{"compound": "V4CdO10", "space_group": "Amm2", "system": "+1.5% uniaxial strain along [001], other dimensions held", "method": "r²SCAN", "mean distance to the nearest neighbour [Å]": 1.760, "shortest distance from Cd to its first shell of neighbours [Å]": 2.215, "longest distance from Cd to its first shell of neighbours [Å]": 2.218}
{"compound": "tetragonal LaTiAl2O6", "space_group": "P4/mmm", "system": "fixed LaYAl2O6 cell", "method": "r²SCAN", "mean distance to the nearest neighbour [Å]": 1.998, "mean distance from the Ti site to its 12 nearest neighbours [Å]": 2.592}
{"compound": "monoclinic SrBiO3", "space_group": "P2_1/c", "system": "+2.25% [100]/[010] shear strain", "method": "HSE", "mean distance to the nearest neighbour [Å]": 2.209, "shortest distance from Bi to its first shell of neighbours [Å]": 2.094, "longest distance from Bi to its first shell of neighbours [Å]": 2.354}
{"compound": "MnGa4", "space_group": "Im-3m", "system": "+1.5% shear strain between [110] and [001]", "method": "r²SCAN", "remark": "not the ground state", "mean distance to the nearest neighbour [Å]": 2.399, "shortest distance from Ga to its first shell of neighbours [Å]": 2.385, "longest distance from Ga to its first shell of neighbours [Å]": 2.419}
{"compound": "hcp nickel", "space_group": "P6_3/mmc", "system": "+2.25% [0001]/[1-100] shear strain", "method": "r²SCAN", "mean distance to the nearest neighbour [Å]": 2.446, "shortest distance from Ni to its first shell of neighbours [Å]": 2.446, "longest distance from Ni to its first shell of neighbours [Å]": 2.507}
{"compound": "VRh", "space_group": "Pmma", "system": "on the lattice of NbRh", "method": "r²SCAN", "mean distance to the nearest neighbour [Å]": 2.765, "mean distance from the V site to its 12 nearest neighbours [Å]": 2.816}
{"compound": "rhombohedral Hg2Zn3S5", "space_group": "R3m", "system": "uniaxially strained by -3% along [1-100], zero transverse strain", "method": "HSE", "mean distance to the nearest neighbour [Å]": 2.366, "shortest distance from S to its first shell of neighbours [Å]": 2.316, "longest distance from S to its first shell of neighbours [Å]": 2.519}
{"compound": "zinc indate", "system": "two-dimensional structure", "method": "GGA-PBEsol", "mean distance to the nearest neighbour [Å]": 2.040, "height between the outermost atoms [Å]": 7.198, "lattice constant a [Å]": 3.352, "mean distance from the O site to its first shell of neighbours [Å]": 2.053}
{"compound": "Nb2CoIrNi8", "space_group": "P-4m2", "system": "+1.6% uniaxial strain along [100], other dimensions held", "method": "GGA-PBEsol", "mean distance to the nearest neighbour [Å]": 2.442, "shortest distance from Nb to its first shell of neighbours [Å]": 2.711, "longest distance from Nb to its first shell of neighbours [Å]": 2.879}
{"compound": "trigonal K2PbMnV2O8", "space_group": "P-3m1", "system": "fixed K2BaMnV2O8 cell", "method": "HSE", "mean distance to the nearest neighbour [Å]": 1.934, "mean distance from the Pb site to its 6 nearest neighbours [Å]": 2.812}
{"compound": "Sc2TiGe", "space_group": "Cmcm", "system": "on the lattice of TiNb2Ge", "method": "r²SCAN", "mean distance to the nearest neighbour [Å]": 2.737, "mean distance from the Sc site to its 12 nearest neighbours [Å]": 2.887}
{"compound": "orthorhombic titanium monoboride", "space_group": "Pnma", "system": "ε_biax = +2.4% in the (010) plane, all other strains zero", "method": "r²SCAN", "mean distance to the nearest neighbour [Å]": 2.096, "shortest distance from Ti to its first shell of neighbours [Å]": 2.383, "longest distance from Ti to its first shell of neighbours [Å]": 2.630}